Calculated properties

compound; case; functional; remark; result
substrate-free HfO2 film 6 cation layers thick, cut parallel to the (010) plane of the monoclinic P21/c crystal; HF coverage of 1 per 26 Å² on each side; r2SCAN+rVV10; not checked against measurements; "mean effective coordination number CN_eff for cation plane 1 from the top surface and its counterpart from the bottom surface 6.2; mean effective coordination number CN_eff for cation plane 2 from the top surface and its counterpart from the bottom surface 6.7; mean effective coordination number CN_eff for cation plane 3 from the top surface and its counterpart from the bottom surface 6.8"
unsupported 8-cation-layer (011) slab cleaved from ferroelectric o-ZrO2 (Pca21); polar axis: c, biaxial strain: -3%, adsorbates per 36 Å² cell: 1 OH⁻ (positive face) + 1 H⁺ (negative face); r2SCAN+rVV10; "not checked against measurements; it may have no barrier to the lower form; only metastable"; "effective coordination number (ECN) in cation layer 1, counting from the positively polarised face 5.5; effective coordination number (ECN) in cation layer 2, counting from the positively polarised face 6.5; effective coordination number (ECN) in cation layer 3, counting from the positively polarised face 6.8; effective coordination number (ECN) in cation layer 4, counting from the positively polarised face 6.6; effective coordination number (ECN) in cation layer 5, counting from the positively polarised face 6.9; effective coordination number (ECN) in cation layer 6, counting from the positively polarised face 6.9"
vacuum-separated Hf0.5Zr0.5O2 (110) slab containing 6 cation planes and constructed from the tetragonal structure (space group P42/nmc); Miller indices referred to a 3.6 × 3.6 × 5.2 Å cell, alternating Hf and Zr planes, clean surface; r2SCAN+rVV10; "not checked against measurements; it may have no barrier to the lower form; only metastable"; "mean effective coordination number CN_eff for cation plane 1 from the top surface and its counterpart from the bottom surface 4.9; mean effective coordination number CN_eff for cation plane 2 from the top surface and its counterpart from the bottom surface 6.3; mean effective coordination number CN_eff for cation plane 3 from the top surface and its counterpart from the bottom surface 6.6"